Simulation summary

compound; space group; case; method; calculated E_g^dir [eV]; experiment
Hf3O8Zr; I-42m, tetragonal; -; HSE06@PBE; 6.471; -
MgSe2Zn; Pmc21, orthorhombic; -; DFT-PBEsol; 1.812; -
C9H9ClO3; P21, monoclinic; at 1 GPa; DFT (r2SCAN); 3.317; -
Al2As3In4Sb3; P-4m2, tetragonal; on the lattice of In4Ga2Sb3As3; hybrid DFT (HSE06); 0.501; -
InLa2O6Sc; C2/m, monoclinic; -; GW (G0W0@r2SCAN); 6.047; -
cubic double perovskite AlO6Sr2Ta; -; +1% uniaxial strain along [110]; TASK; 4.677; -
HgMgS2; Pmc21, orthorhombic; -; DD-RSH-CAM; 2.615; -
AlAsGa3P2Sb; P1, triclinic; at 4 GPa; DFT-PBEsol; 0.336; -
CdMg4Se8Zn3; C2, monoclinic; +1.5% uniaxial strain along [001]; r2SCAN0; 3.816; -
Pb3SeTe5Zn3; Cm, monoclinic; -; DFT-PBEsol; 0.653; -
Ba2LaO6Ta; R-3, rhombohedral; +1.5% uniaxial strain along [1-100], other dimensions held; evGW0@r2SCAN; 5.489; -
CTe2; Pbcn, orthorhombic; -; DD-PBE0; 1.866; -
Mg2O6SbY; R3, rhombohedral; on the lattice of Mg2YBiO6; DFT-PBEsol; 3.449; -
GeBr4; I-42m; at 6 GPa; RS-DDH; 4.338; -
Ge2Rb2Se5; P21/c, monoclinic; on the lattice of K2Ge2Se5; hybrid DFT (HSE06); 3.017; -
InCuPbS3; Cmcm; -; hybrid DFT (HSE06); 1.603; -
Ba3InLa3O9; R3, rhombohedral; -; hybrid DFT (HSE06); 4.250; -
AuCl3; P21/c, monoclinic; +0.5% biaxial strain in the (001) plane; DFT (LDA); 1.195; -
karrooite (MgO5Ti2); -; -; hybrid DFT (HSE06); 4.496; band gap 3.4 eV (pseudobrookite)
GaLiO2; P63/mmc, hexagonal; -; PBEsol+D3(BJ); 2.993; GaLiO2 (Pna21): band gap 5.2 eV
CsSiN; P4/nmm; -; hybrid DFT (HSE06); 3.797; -
HfO2; Fm-3m, cubic; on the lattice of NpO2; LDA (VWN); 3.209; unstrained HfO2 (phase not stated): smallest direct gap 5.9 eV
BaO2Sr; P-3m1, trigonal; -; DSH; 5.602; -
cubic S2Ti; -; -; r2SCANh; 0.290; -